DFT results

We ran HSE06 on r2SCAN geometries on cubic diamond (Fd-3m) with 0.781% substitution of C by Ga (dopant density 1.4×10²¹ cm⁻³) (neutral dopants in a periodic supercell, undoped r2SCAN lattice parameters, without SOC) (remark: not checked against measurements; its carriers are neither clearly free nor bound; the valence band edge is ill-defined) and found that its shift of the lowest minority-spin VBM-derived level upon doping is -0.457 eV, its spectral weight of the lowest-energy component of the split valence band maximum in the minority-spin channel is 54 %, its doping-induced shift of the second-lowest level of the split valence band edge (minority spin) is 0.818 eV and its spectral weight of the second-lowest VBM-derived level (minority spin) is 43 %. When MgZnO$_{2}$:Mo (space group Pmc2₁) with Mo substituting 12.5% of Mg, [Mo_Mg] = 2.6×10²¹ cm⁻³ (ordered alloy, periodic array of neutral dopants, at the undoped r2SCAN lattice, site symmetry 1, no spin-orbit coupling) is calculated with LAK on r2SCAN geometries (remark: not checked against measurements; the host is distorted throughout the cell; another form is close in energy, and other methods may prefer it), the shift of the lowest minority-spin VBM-derived level upon doping is -0.438 eV, the spectral weight of the lowest-energy component of the split valence band maximum in the minority-spin channel is 18 %, the doping-induced shift of the second-lowest level of the split valence band edge (minority spin) is 0.053 eV and the spectral weight of the second-lowest VBM-derived level (minority spin) is 53 %. We ran LAK on r2SCAN geometries on cerium-doped TiO$_{2}$ in the anatase (I41/amd) structure (Ce on 6.25% of Ti sites, 1.8×10²¹ Ce atoms per cm³) (neutral dopants in a periodic supercell, undoped r2SCAN lattice parameters, without SOC) (remark: not checked against measurements) and found that its energy of the lowest VBM-derived level in the doped crystal relative to the undoped VBM is -0.060 eV, its spectral weight of the lowest VBM-derived level is 19 %, its change in energy with doping of the next-to-lowest level arising from valence band edge splitting is 0.039 eV and its spectral weight of the second-lowest sublevel of the split valence band edge is 61 %. We ran HSE06 on r2SCAN geometries on 4H-SiC:Pb (P63mc, [Pb] = 3.0×10²¹ cm⁻³, 6.25% of Si sites) (neutral impurity under periodic boundary conditions, hexagonal-layer site surrounded by 4 C, site-symmetry group 3m, cell held at the undoped r2SCAN lattice, without spin-orbit coupling) (remark: not checked against measurements; another form is close in energy, and other methods may prefer it; the valence band edge is ill-defined) and found that its energy of the lowest VBM-derived level in the doped crystal relative to the undoped VBM is -0.374 eV, its spectral weight of the lowest VBM-derived level is 42 %, its change in energy with doping of the next-to-lowest level arising from valence band edge splitting is 0.330 eV and its spectral weight of the second-lowest sublevel of the split valence band edge is 49 %. We ran TASK on r2SCAN geometries on As-substituted GaN (P63mc, N-site dopant fraction 2.78%, dopant concentration 1.2×10²¹ cm⁻³) (neutral dopants in a periodic supercell, undoped r2SCAN lattice parameters, without SOC) (remark: not checked against measurements; the valence band edge is ill-defined) and found that its energy of the lowest VBM-derived level in the doped crystal relative to the undoped VBM is -0.199 eV, its spectral weight of the lowest VBM-derived level is 60 %, its change in energy with doping of the next-to-lowest level arising from valence band edge splitting is 0.559 eV and its spectral weight of the second-lowest sublevel of the split valence band edge is 35 %. We ran LAK on r2SCAN geometries on C-substituted InN (P63mc, In-site dopant fraction 6.25%, dopant concentration 2.0×10²¹ cm⁻³) (neutral-dopant supercell, cell held at the pristine r2SCAN lattice, mirror-only site symmetry, spin-orbit coupling omitted) (remark: not checked against measurements; the host is distorted throughout the cell) and found that its energy of the lowest VBM-derived level in the doped crystal relative to the undoped VBM is -0.095 eV, its spectral weight of the lowest VBM-derived level is 13 %, its change in energy with doping of the next-to-lowest level arising from valence band edge splitting is 0.034 eV and its spectral weight of the second-lowest sublevel of the split valence band edge is 44 %. When Ti-substituted ZnO (P63mc, Zn-site dopant fraction 6.25%, dopant concentration 2.6×10²¹ cm⁻³) (neutral-dopant supercell, cell held at the pristine r2SCAN lattice, mirror-only site symmetry, spin-orbit coupling omitted) is calculated with HSE06 on r2SCAN geometries (remark: not checked against measurements; another form is close in energy, and other methods may prefer it), the doping-induced valence-band-edge shift ΔE$_{v}$ for the lowest split component (majority spin) is -0.620 eV, the spectral weight (SW) of the lowest-energy majority-spin level arising from VBM splitting is 8 %, the energy shift on doping of the second-lowest component of the split valence band maximum in the majority-spin channel is -0.045 eV and the 2nd-lowest E$_{v}$ sublevel spectral weight (majority spin) is 74 %. When hexagonal wurtzite CdS (P6₃mc) containing 2.8×10²⁰ Al per cm³ on Cd sites, 1.39% of them (periodic impurity array (q = 0), undoped r2SCAN+rVV10 latt. params., w/o SOC) is calculated with LAK on r2SCAN geometries (remark: not checked against measurements), the energy of the lowest VBM-derived level in the doped crystal relative to the undoped VBM is -0.262 eV, the spectral weight of the lowest VBM-derived level is 10 %, the change in energy with doping of the next-to-lowest level arising from valence band edge splitting is 0.001 eV and the spectral weight of the second-lowest sublevel of the split valence band edge is 87 %. We ran TASK on r2SCAN geometries on 3C-SiC (F-43m) containing 1.5×10²¹ cm⁻³ of substitutional Tl_C (3.12% of the C sublattice) (neutral dopants in a periodic supercell, undoped r2SCAN lattice parameters, without SOC) (remark: not checked against measurements) and found that its doping-induced valence-band-edge shift ΔE$_{v}$ for the lowest split component (majority spin) is -0.301 eV, its spectral weight (SW) of the lowest-energy majority-spin level arising from VBM splitting is 80 %, its energy shift on doping of the second-lowest component of the split valence band maximum in the majority-spin channel is 1.771 eV and its 2nd-lowest E$_{v}$ sublevel spectral weight (majority spin) is 15 %. When Zn2SnO4 (P4122) with Mo on 12.5% of the Sn sites (1.5×10²¹ cm⁻³) (periodic array of neutral dopants, at the undoped r2SCAN lattice, no spin-orbit coupling) is calculated with DFT-r2SCAN (remark: not checked against measurements), the doping-induced valence-band-edge shift ΔE$_{v}$ for the lowest split component (majority spin) is -0.131 eV, the spectral weight (SW) of the lowest-energy majority-spin level arising from VBM splitting is 15 %, the energy shift on doping of the second-lowest component of the split valence band maximum in the majority-spin channel is 0.008 eV and the 2nd-lowest E$_{v}$ sublevel spectral weight (majority spin) is 75 %. We ran HSE06 on r2SCAN geometries on Mn-doped 4H-SiC (P6₃mc, 1.56% of Si sites substituted, 7.6×10²⁰ cm⁻³) (ordered neutral k-site dopants, 4 C neighbors, undoped-host lattice (r2SCAN), site sym. 3m, w/o SOC) (remark: not checked against measurements; another form is close in energy, and other methods may prefer it) and found that its doping-induced valence-band-edge shift ΔE$_{v}$ for the lowest split component (majority spin) is -0.083 eV, its spectral weight (SW) of the lowest-energy majority-spin level arising from VBM splitting is 87 %, its energy shift on doping of the second-lowest component of the split valence band maximum in the majority-spin channel is 1.449 eV and its 2nd-lowest E$_{v}$ sublevel spectral weight (majority spin) is 9 %. We ran DFT-r2SCAN on AlSb (F-43m) with Cd on 1.56% of the Al sites (2.7×10²⁰ cm⁻³) (periodic array of neutral dopants, at the undoped r2SCAN+rVV10 lattice, no spin-orbit coupling) (remark: not checked against measurements) and found that its energy of the lowest VBM-derived level in the doped crystal relative to the undoped VBM is -0.308 eV, its spectral weight of the lowest VBM-derived level is 11 %, its change in energy with doping of the next-to-lowest level arising from valence band edge splitting is 0.076 eV and its spectral weight of the second-lowest sublevel of the split valence band edge is 88 %. We ran TASK on r2SCAN geometries on 4H-SiC (P63mc) with Cd on 6.25% of the C sites (3.0×10²¹ cm⁻³) (periodic array of neutral dopants, site beside 4 Si (hexagonal), at the undoped r2SCAN lattice, site symmetry 3m, no spin-orbit coupling) (remark: not checked against measurements; the structure may be peculiar to so small a cell; another form is close in energy, and other methods may prefer it) and found that its energy of the lowest VBM-derived level in the doped crystal relative to the undoped VBM is -0.266 eV, its spectral weight of the lowest VBM-derived level is 71 %, its change in energy with doping of the next-to-lowest level arising from valence band edge splitting is 4.449 eV and its spectral weight of the second-lowest sublevel of the split valence band edge is 9 %. When HfS2 (P-3m1) with As on 5.56% of the S sites (1.7×10²¹ cm⁻³) (bulk layered crystal, periodic array of neutral dopants, at the undoped r2SCAN+rVV10 lattice, no spin-orbit coupling) is calculated with LAK on r2SCAN+rVV10 geometries (remark: not checked against measurements; its carriers are neither clearly free nor bound; the valence band edge is ill-defined), the shift of the lowest minority-spin VBM-derived level upon doping is -0.223 eV, the spectral weight of the lowest-energy component of the split valence band maximum in the minority-spin channel is 54 %, the doping-induced shift of the second-lowest level of the split valence band edge (minority spin) is 0.119 eV, the spectral weight of the second-lowest VBM-derived level (minority spin) is 7 %, the doping shift of the third-lowest component of the split valence band edge, minority spin is 1.044 eV and the minority-spin VB-edge spectral weight in the third-lowest split level is 33 %. When cubic BN (F-43m) with C on 6.25% of the N sites (5.3×10²¹ cm⁻³) (periodic array of neutral dopants, at the undoped r2SCAN lattice, no spin-orbit coupling) is calculated with TASK on r2SCAN geometries (remark: not checked against measurements), the energy of the lowest VBM-derived level in the doped crystal relative to the undoped VBM is -1.278 eV, the spectral weight of the lowest VBM-derived level is 14 %, the change in energy with doping of the next-to-lowest level arising from valence band edge splitting is 0.594 eV and the spectral weight of the second-lowest sublevel of the split valence band edge is 84 %. We ran TASK on r2SCAN+rVV10 geometries on 2H-MoTe$_{2}$ (P63/mmc) with a substitutional Ti_Mo density of 5.4×10²⁰ cm⁻³ (4.17% of the Mo sublattice) (bulk layered crystal, periodic neutral dopants, undoped r2SCAN+rVV10 lattice, site symmetry mm2, no SOC) (remark: not checked against measurements; another form is close in energy, and other methods may prefer it) and found that its shift of the lowest minority-spin VBM-derived level upon doping is -0.270 eV, its spectral weight of the lowest-energy component of the split valence band maximum in the minority-spin channel is 24 %, its doping-induced shift of the second-lowest level of the split valence band edge (minority spin) is 0.060 eV, its spectral weight of the second-lowest VBM-derived level (minority spin) is 30 %, its doping shift of the third-lowest component of the split valence band edge, minority spin is 0.356 eV and its minority-spin VB-edge spectral weight in the third-lowest split level is 37 %. When 2H-WSe2 (P63/mmc) with O on 6.25% of the Se sites (2.0×10²¹ cm⁻³) (bulk layered crystal, periodic array of neutral dopants, at the undoped r2SCAN+rVV10 lattice, no spin-orbit coupling) is calculated with r2SCAN on r2SCAN+rVV10 geometries (remark: not checked against measurements), the energy of the lowest VBM-derived level in the doped crystal relative to the undoped VBM is -0.684 eV, the spectral weight of the lowest VBM-derived level is 9 %, the change in energy with doping of the next-to-lowest level arising from valence band edge splitting is 0.176 eV and the spectral weight of the second-lowest sublevel of the split valence band edge is 85 %. When InP (F-43m) with F on 3.12% of the P sites (6.1×10²⁰ cm⁻³) (periodic array of neutral dopants, at the undoped r2SCAN+rVV10 lattice, site symmetry mm2, no spin-orbit coupling) is calculated with LAK on r2SCAN geometries (remark: not checked against measurements; another form is close in energy, and other methods may prefer it), the energy of the lowest VBM-derived level in the doped crystal relative to the undoped VBM is -0.091 eV, the spectral weight of the lowest VBM-derived level is 58 %, the change in energy with doping of the next-to-lowest level arising from valence band edge splitting is 0.024 eV and the spectral weight of the second-lowest sublevel of the split valence band edge is 29 %. We ran TASK on r2SCAN geometries on Si-substituted Zn$_{2}$SnO$_{4}$ (P$_{4122}$) (6.25% Sn-site substitution, [Si] = 7.7×10²⁰ cm⁻³) (neutral dopants in a periodic supercell, undoped r2SCAN lattice parameters, without SOC) (remark: not checked against measurements) and found that its energy of the lowest VBM-derived level in the doped crystal relative to the undoped VBM is -0.006 eV, its spectral weight of the lowest VBM-derived level is 75 %, its change in energy with doping of the next-to-lowest level arising from valence band edge splitting is 0.090 eV and its spectral weight of the second-lowest sublevel of the split valence band edge is 22 %. We ran LAK on r2SCAN geometries on In2O3 (Ia-3) with S on 4.17% of the O sites (1.9×10²¹ cm⁻³) (periodic array of neutral dopants, at the undoped r2SCAN lattice, no spin-orbit coupling) (remark: not checked against measurements) and found that its energy of the lowest VBM-derived level in the doped crystal relative to the undoped VBM is -0.148 eV, its spectral weight of the lowest VBM-derived level is 14 %, its change in energy with doping of the next-to-lowest level arising from valence band edge splitting is -0.013 eV, its spectral weight of the second-lowest sublevel of the split valence band edge is 68 %, its shift on doping of the third-lowest level of the split valence band edge is 0.385 eV and its spectral weight of the third-lowest VBM-derived level is 10 %. When Zn$_{2}$SnO$_{4}$ (P$_{4122}$) doped to 1.5×10²¹ cm⁻³ with F on the O sublattice (3.12% of sites) (neutral dopants in a periodic supercell, site with 3 Zn and 1 Sn neighbours, lattice fixed at the undoped host's r2SCAN values, site symmetry 1, without spin-orbit coupling) is calculated with TASK on r2SCAN geometries (remark: not checked against measurements; another form is close in energy, and other methods may prefer it), the energy of the lowest VBM-derived level in the doped crystal relative to the undoped VBM is -0.041 eV, the spectral weight of the lowest VBM-derived level is 40 %, the change in energy with doping of the next-to-lowest level arising from valence band edge splitting is 0.019 eV and the spectral weight of the second-lowest sublevel of the split valence band edge is 37 %. When Mg-doped BP (F-43m, 6.25% of B sites substituted, 2.7×10²¹ cm⁻³) (neutral dopants in a periodic supercell, undoped r2SCAN lattice parameters, without SOC) is calculated with TASK on r2SCAN geometries (remark: not checked against measurements), the energy of the lowest VBM-derived level in the doped crystal relative to the undoped VBM is -1.268 eV, the spectral weight of the lowest VBM-derived level is 23 %, the change in energy with doping of the next-to-lowest level arising from valence band edge splitting is 0.548 eV and the spectral weight of the second-lowest sublevel of the split valence band edge is 71 %. We ran r2SCAN on r2SCAN+rVV10 geometries on 2H-WSe$_{2}$ (P63/mmc) with a substitutional Hf_W density of 6.7×10²⁰ cm⁻³ (4.17% of the W sublattice) (ordered uncharged dopants in a bulk layered crystal, r2SCAN+rVV10-optimized lattice of the undoped material, spin-orbit effects ignored) (remark: not checked against measurements) and found that its energy of the lowest VBM-derived level in the doped crystal relative to the undoped VBM is -0.561 eV, its spectral weight of the lowest VBM-derived level is 12 %, its change in energy with doping of the next-to-lowest level arising from valence band edge splitting is 0.128 eV and its spectral weight of the second-lowest sublevel of the split valence band edge is 86 %. When 2H-WS$_{2}$ (P63/mmc) with a substitutional N_S density of 3.7×10²⁰ cm⁻³ (1% of the S sublattice) (ordered uncharged dopants in a bulk layered crystal, r2SCAN+rVV10-optimized lattice of the undoped material, spin-orbit effects ignored) is calculated with LAK on r2SCAN+rVV10 geometries (remark: not checked against measurements), the energy of the lowest VBM-derived level in the doped crystal relative to the undoped VBM is -0.564 eV, the spectral weight of the lowest VBM-derived level is 11 %, the change in energy with doping of the next-to-lowest level arising from valence band edge splitting is 0.105 eV and the spectral weight of the second-lowest sublevel of the split valence band edge is 87 %.